Simulation summary

compound & symmetry & functional & result \\
\hline
CdZnSe2 & P-4m2 & optB88-vdW & structural energy difference relative to the R3m form -10.18 meV atom⁻¹ \\
Al5In3As8 & No. 8 & DFT (r2SCAN) & computed VBM–CBM gap 1.48 eV \\